Simulation summary

[MACE-MPA-0 (machine-learned potential)] intermetallic WRuIrCo (Pmmm, no. 47), uniaxially strained by +1.5% along [100], zero transverse strain: frequency of the lowest Γ-point optical mode (negative values denote imaginary frequencies) = 108.6 cm-1